Sr2Pd4Zn3Al in P-4m2; DFT-HSE06; average DOS within approximately ±0.4 eV of the Fermi level: 0.303 states/eV per atom
HfZr2N in C2/m; DFT-PBEsol; average DOS within approximately ±0.4 eV of the Fermi level: 0.593 states/eV per atom
CaRh2GaGe in I4mm, Cd substituting for Ga, 1 in 5; DFT-r2SCAN; average DOS within approximately ±0.4 eV of the Fermi level: 0.397 states/eV per atom
Mg2Pd5Al in Pbam, Pb substituting for Mg, 1 in 8; r2SCAN+SOC; average DOS within approximately ±0.4 eV of the Fermi level: 0.232 states/eV per atom
WAl5 in P6322, Nb_{Al} defect (site 3 of 3), 1 in 30; DFT-PBEsol; average DOS within approximately ±0.4 eV of the Fermi level: 0.266 states/eV per atom
Cu4Al7NiO16 in C2221, middle pair; optPBE-vdW; average DOS within approximately ±0.4 eV of the Fermi level: 0.421 states/eV per atom; spin polarization near the Fermi level: -64.63 %; net spin magnetisation per cell: 5.998 μB; maximum site-projected spin moment: 0.569 μB
HfN (hafnium nitride) in P63/mmc, O_{N} defect, 1 in 16; DFT-PBEsol; average DOS within approximately ±0.4 eV of the Fermi level: 0.205 states/eV per atom
Ba5V5O14 in P-3m1, Ca_{Ba} defect (9-fold site), 1 in 5; DFT-r2SCAN; average DOS within approximately ±0.4 eV of the Fermi level: 0.258 states/eV per atom; spin polarization near the Fermi level: 93.21 %; net spin magnetisation per cell: 7 μB; maximum site-projected spin moment: 1.874 μB
TaW2S4Se2 in Cm; r2SCAN+D3(BJ); average DOS within approximately ±0.4 eV of the Fermi level: 0.282 states/eV per atom
Cu2OCl2 in Fddd, S_{O} defect, 1 in 6; v2-sregTM; average DOS within approximately ±0.4 eV of the Fermi level: 0.657 states/eV per atom
Ca2Ru3O8 in C2/m, neutral Cu interstitial, 26-atom cell; DFT-HSE06; average DOS within approximately ±0.4 eV of the Fermi level: 0.031 states/eV per atom; spin polarization near the Fermi level: -66.66 %; net spin magnetisation per cell: 7 μB; maximum site-projected spin moment: 1.244 μB
TaVSi in P-62m; DFT-r2SCAN; average DOS within approximately ±0.4 eV of the Fermi level: 0.416 states/eV per atom; spin polarization near the Fermi level: -22.25 %; shear modulus (VRH average): 126.2 GPa; VRH Young's modulus: 314.8 GPa; elastic stiffness coefficient c11: 371.1 GPa; elastic stiffness coefficient c12: 118.3 GPa
CoGa5 in I4/mcm, neutral v_{Ga} defect (9-fold site), 24-atom cell; DFT-HSE06; average DOS within approximately ±0.4 eV of the Fermi level: 0.285 states/eV per atom
MgAuIn in F-43m, Sn_{In} defect, 1 in 16; HISS (remark: doubtful); average DOS within approximately ±0.4 eV of the Fermi level: 0.382 states/eV per atom
TaMo6 in R-3, Zr_{Ta} defect, 1 in 5; DFT-r2SCAN; average DOS within approximately ±0.4 eV of the Fermi level: 0.519 states/eV per atom
HfNi4Au in F-43m, Li substituting for Ni, 1 in 16; DFT-PBEsol; average DOS within approximately ±0.4 eV of the Fermi level: 0.735 states/eV per atom
Zr2PdAl3 in P63/mmc, Au_{Pd} defect, 1 in 6; DFT-PBEsol; average DOS within approximately ±0.4 eV of the Fermi level: 0.822 states/eV per atom
Pt2Ni3CuAl6 in Cm, Ag_{Pt} defect (next to 8 Al, 1 Cu, 4 Ni and 1 Pt), 1 in 6; DFT-PBEsol; average DOS within approximately ±0.4 eV of the Fermi level: 0.296 states/eV per atom
Nb3Mo3Al2C4 in P3m1, neutral Al_{i} defect, 48-atom cell; DFT-HSE06 (remark: doubtful: the cells may differ in a second way, such as a distortion that only some of them made, so their differences needn't come from the stated change); average DOS within approximately ±0.4 eV of the Fermi level: 0.414 states/eV per atom
Rb2NaHgF6 in Fm-3m, Ag_{Hg} defect, 1 in 4; r2SCAN+SOC (remark: doubtful: the average over energy may be far from the value at the Fermi level itself, and can even change the other way); average DOS within approximately ±0.4 eV of the Fermi level: 0.502 states/eV per atom
Hf3Zr2Se7Te3 in P3m1, S_{Se} defect (site 6 of 7), 1 in 21; rVV10; average DOS within approximately ±0.4 eV of the Fermi level: 0.252 states/eV per atom
Pd4CuIn3 in P4/mmm, Cd_{Pd} defect (8-fold site), 1 in 16; TM; average DOS within approximately ±0.4 eV of the Fermi level: 0.339 states/eV per atom
HfFeCo4 in F-43m; DFT-HSE06; average DOS within approximately ±0.4 eV of the Fermi level: 0.406 states/eV per atom; spin polarization near the Fermi level: -15.51 %; maximum site-projected spin moment: 3.308 μB
Ti6O7 in C2/m, Se substituting for O (site 3 of 4), 1 in 14; DFT-HSE06; average DOS within approximately ±0.4 eV of the Fermi level: 0.233 states/eV per atom
Sc3Co2Zn3 in P-62m; WC; average DOS within approximately ±0.4 eV of the Fermi level: 0.805 states/eV per atom
TiAl3 in P63/mmc, neutral He interstitial, 48-atom cell; DFT-r2SCAN; average DOS within approximately ±0.4 eV of the Fermi level: 0.491 states/eV per atom
Sc2Zr2BiAs in I4mm; HISS; average DOS within approximately ±0.4 eV of the Fermi level: 0.675 states/eV per atom
NbCoP in P31m, neutral Nb vacancy, 27-atom cell; HSEsol; average DOS within approximately ±0.4 eV of the Fermi level: 0.444 states/eV per atom
NiAgIn4 in P4/mmm; DFT (LDA); average DOS within approximately ±0.4 eV of the Fermi level: 0.419 states/eV per atom
CaPdAgZn in R3m, Pt substituting for Pd, 1 in 8; DFT-HSE06; average DOS within approximately ±0.4 eV of the Fermi level: 0.335 states/eV per atom
La2Rh3Ge in P63/mmc, neutral v_{Ge} defect, 36-atom cell; DFT-r2SCAN; average DOS within approximately ±0.4 eV of the Fermi level: 0.599 states/eV per atom
Ti2NbGe2 in P4/mbm, neutral v_{Ti} defect, 40-atom cell; vdW-DF-cx; average DOS within approximately ±0.4 eV of the Fermi level: 0.607 states/eV per atom